formula  symmetry  case  theory  elastic tensor component C11 [GPa]  elastic tensor component C12 [GPa]  elastic tensor component C44 [GPa]
Hg1 Mn1  Pm-3m  with the lattice vectors of MnZn  PET-OMat-S (machine-learned potential)  359.8  369.5  173.3